Calculated properties

stannite-type Cu2ZnSnS4, +0.75% uniaxial strain along [110] / r2SCAN / total energy per atom referenced to zero strain 0.294 meV atom⁻¹ / stress along the uniaxial loading direction (positive for tension) 0.693 GPa
Hg2GeTe4 (No. 82), -1% biaxial strain in the (100) plane / PBEsol / total energy per atom referenced to zero strain 0.818 meV atom⁻¹ / average in-plane stress (tensile positive) -0.398 GPa
Mo2IrAg2Pt3 (No. 25), -3% uniaxial strain along [001], other dimensions held / PET-OMat-S (machine-learned potential) / total energy per atom referenced to zero strain 15.14 meV atom⁻¹ / stress along the uniaxial loading direction (positive for tension) -10.62 GPa
ordered Hg0.6Zn0.4S (No. 160), -1% biaxial strain in the (11-20) plane / MACE-MPA-0+D3(BJ) (machine-learned potential) / total energy per atom referenced to zero strain 1.393 meV atom⁻¹ / average in-plane stress (tensile positive) -0.957 GPa
ordered Mn3Si0.5Ge0.5C (No. 121), +2% biaxial strain in the (001) plane / SevenNet-l3i5 (machine-learned potential) / total energy per atom referenced to zero strain 11.47 meV atom⁻¹ / average in-plane stress (tensile positive) 8.093 GPa
ordered Hg0.75Zn0.25S0.5Se0.5 (No. 35), -3% uniaxial strain along [100], other dimensions held / r2SCAN / total energy per atom referenced to zero strain 6.248 meV atom⁻¹ / stress along the uniaxial loading direction (positive for tension) -2.510 GPa
K2SnSeTe (P21/m), +2.25% uniaxial strain along [010], other dimensions held / r2SCAN / total energy per atom referenced to zero strain 2.172 meV atom⁻¹ / stress along the uniaxial loading direction (positive for tension) 0.800 GPa
C8H12N4 (No. 2), +2.4% uniaxial strain along [001], other dimensions held / rVV10 / total energy per atom referenced to zero strain 0.293 meV atom⁻¹ / stress along the uniaxial loading direction (positive for tension) 0.405 GPa
Ag5Au2 (No. 139), +2% biaxial strain in the (100) plane / PBEsol / total energy per atom referenced to zero strain 8.804 meV atom⁻¹ / average in-plane stress (tensile positive) 4.132 GPa
ordered Ga0.75Al0.25P0.625Sb0.375 (No. 160), +1.6% biaxial strain in the (11-20) plane / r2SCAN / total energy per atom referenced to zero strain 5.403 meV atom⁻¹ / average in-plane stress (tensile positive) 2.342 GPa
ZrSnSSe3 (Cm), +1.6% biaxial strain in the (100) plane, other dimensions held / HSE06+D3(BJ) / total energy per atom referenced to zero strain 5.411 meV atom⁻¹ / average in-plane stress (tensile positive) 2.169 GPa
Mg6CuGa (Amm2), +2.25% shear strain between [100] and [010] / MACE-MPA-0 (machine-learned potential) / total energy per atom referenced to zero strain 0.758 meV atom⁻¹ / shear stress component 0.534 GPa
Mn5Ni (No. 38), +3% uniaxial strain along [010], other dimensions held / MEAM (force field) / total energy per atom referenced to zero strain 6.638 meV atom⁻¹ / stress along the uniaxial loading direction (positive for tension) 5.512 GPa
CoPd5 (No. 155), -1% biaxial strain in the (0001) plane / SevenNet-0 (machine-learned potential) / total energy per atom referenced to zero strain 2.697 meV atom⁻¹ / average in-plane stress (tensile positive) -2.983 GPa
GeAsSe (Pnna), +2.25% biaxial strain in the (001) plane, other dimensions held / PET-MAD-S 1.6+D3(BJ) (machine-learned potential) / total energy per atom referenced to zero strain 7.750 meV atom⁻¹ / average in-plane stress (tensile positive) 2.053 GPa
ordered Zr0.5Hf0.5SeTe (No. 10), +3% uniaxial strain along [100], other dimensions held / LDA / total energy per atom referenced to zero strain 2.850 meV atom⁻¹ / stress along the uniaxial loading direction (positive for tension) 0.982 GPa
ordered Hg0.4Cd0.6Se0.8Te0.2 (No. 44), +2% biaxial strain in the (100) plane / Stillinger-Weber (force field) / total energy per atom referenced to zero strain 6.238 meV atom⁻¹ / average in-plane stress (tensile positive) 1.704 GPa
HfGeO4 (No. 88), +2.4% biaxial strain in the (110) plane / r2SCAN (remark: doubtful: two programs disagree under PBEsol) / total energy per atom referenced to zero strain 13.09 meV atom⁻¹
Ba3Sc4O9 (R-3), -1% biaxial strain in the (0001) plane / PBEsol (remark: doubtful: the cell's symmetry or starting geometry may have kept it from a lower structure) / total energy per atom referenced to zero strain 3.009 meV atom⁻¹
ordered Cd0.5Hg0.5S0.5Se0.5 (No. 156), -0.8% biaxial strain in the (0001) plane / PBEsol / total energy per atom referenced to zero strain 1.027 meV atom⁻¹ / average in-plane stress (tensile positive) -0.693 GPa
BaSrNiSbO6 (F-43m), +2% biaxial strain in the (001) plane / PET-MAD-S 1.6 (machine-learned potential) / total energy per atom referenced to zero strain 7.082 meV atom⁻¹ / average in-plane stress (tensile positive) 4.505 GPa
TaNbN2 (Imm2), -3% biaxial strain in the (001) plane / PET-OMAD-S+D3(BJ) (machine-learned potential) / total energy per atom referenced to zero strain 49.33 meV atom⁻¹ / average in-plane stress (tensile positive) -26.29 GPa
Tl2Te (No. 164), +4.5% biaxial strain in the (0001) plane, other dimensions held / MACE-MPA-0 (machine-learned potential) / total energy per atom referenced to zero strain 15.03 meV atom⁻¹ / average in-plane stress (tensile positive) 1.320 GPa
ordered CaHf0.5Ti0.5O3 (No. 87), +1.6% uniaxial strain along [100] / r2SCAN / total energy per atom referenced to zero strain 2.001 meV atom⁻¹ / stress along the uniaxial loading direction (positive for tension) 3.547 GPa
Pb4CdTe5 (No. 139), -2% biaxial strain in the (001) plane / GFN1-xTB (tight binding) / total energy per atom referenced to zero strain 20.76 meV atom⁻¹ / average in-plane stress (tensile positive) -5.866 GPa
ZrTi2NiSi4 (No. 6), -3.6% biaxial strain in the (001) plane, other dimensions held / PET-OMat-S (machine-learned potential) / total energy per atom referenced to zero strain 47.83 meV atom⁻¹ / average in-plane stress (tensile positive) -14.86 GPa
hexagonal GeSb4Te7 (P-3m1), +4.5% shear strain between [0001] and [1-100] / r2SCAN+rVV10 / total energy per atom referenced to zero strain 5.281 meV atom⁻¹ / shear stress component 1.215 GPa
CaCoRuGe2 (No. 119), +1.6% uniaxial strain along [001] / MACE-MPA-0 (machine-learned potential) / total energy per atom referenced to zero strain 1.182 meV atom⁻¹ / stress along the uniaxial loading direction (positive for tension) 1.354 GPa
In6WO12 (No. 148), +5.4% shear strain between [1-100] and [0001] / PET-OMAD-S (machine-learned potential) / total energy per atom referenced to zero strain 8.517 meV atom⁻¹ / shear stress component 4.089 GPa
Ga6P2AsSb3 (No. 156), +1% biaxial strain in the (0001) plane / LDA / total energy per atom referenced to zero strain 2.070 meV atom⁻¹ / average in-plane stress (tensile positive) 1.433 GPa
CdZnSnO4 (No. 51), -1% uniaxial strain along [001] / r2SCAN / total energy per atom referenced to zero strain 0.519 meV atom⁻¹ / stress along the uniaxial loading direction (positive for tension) -1.219 GPa
WNi5Al4 (No. 123), +3% biaxial strain in the (001) plane, other dimensions held / PET-MAD-S 1.6 (machine-learned potential) / total energy per atom referenced to zero strain 22.96 meV atom⁻¹ / average in-plane stress (tensile positive) 9.588 GPa